{"formula": "MgSnO3", "sg": "R3c", "xc": "r2SCANh", "net moment [μB per atom]": 0.00}
{"formula": "AlSi2Y6", "sg": "No. 71", "xc": "DFT (r2SCAN)", "net moment [μB per atom]": 0.03}
{"formula": "AlGeO3", "sg": "No. 148", "xc": "DFT (r2SCAN)", "net moment [μB per atom]": 0.00}
{"formula": "BiMg2O6P", "sg": "No. 63", "xc": "DFT (r2SCAN)", "net moment [μB per atom]": 0.00}
{"formula": "DyGa3", "sg": "No. 221", "xc": "DFT (r2SCAN)", "remark": "4f moments left out", "net moment [μB per atom]": 0.00}
{"formula": "Na2MgHf(PO4)2(SO4)", "sg": "Cc", "xc": "PBE0", "net moment [μB per atom]": 0.00}
{"formula": "Br5CuRb2", "sg": "No. 107", "xc": "r2SCAN+rVV10", "net moment [μB per atom]": 0.00}
{"formula": "Al2O12Si4", "sg": "No. 2", "xc": "r2SCAN+rVV10", "net moment [μB per atom]": 0.00}